DFT (PBEsol) gives tetragonal ordered SnSe₀.₅Te₀.₅ in P4/mmm (at 1.5 GPa) a stiffness matrix element C44 of 13.72 GPa, a Poisson's ratio from the Hill-averaged bulk and shear moduli of 0.281, a vL (polycrystal) of 3.822 km/s, a shear sound speed (polycrystalline) of 2.110 km/s and a Debye temperature from elastic wave velocities of 230.4 K.